Within r2SCAN+U+rVV10, calcium silver tungsten oxide (Ca7AgW8O32) (P-4) (remark: the magnetic order is undecided) is found to have a maximum on-site magnetic moment of 0.44 μ_B, a magnetic polarization J of 0.02 T and an energy of the lowest non-ferromagnetic order relative to the ferromagnetic state of 0.0 meV per magnetic atom.
barium hafnium antimonide (BaHfSb2) (R-3m) (elements: metals) was studied in r2SCAN+rVV10, where its lowest formation energy of an A_B + B_A antisite defect pair equals 2.87 eV.